Calculated properties

wurtzite CaO with 8 Be for Ca in 16 formula units, one quasi-random cell, stress-free, space group P1 by r2SCAN+rVV10 (remark: not checked against measurements; the wurtzite cell is probably only metastable; the wurtzite cell's phonons weren't tested) -> shortest lattice constant 3.494 Å, middle lattice constant 3.502 Å, longest lattice constant 4.941 Å, volume per formula unit 23.86 Å³, largest displacement from an ideal site 2.46 Å
anatase-phase TiO2 with 1 Ti replaced by Er and 1 O replaced by F in a cell of 16 formula units, unstressed, most stable arrangement identified, Pm space group by r2SCAN+rVV10 (remark: not checked against measurements) -> shortest lattice constant 3.780 Å, middle lattice constant 3.800 Å, longest lattice constant 9.737 Å, volume per formula unit 34.96 Å³, largest displacement from an ideal site 0.56 Å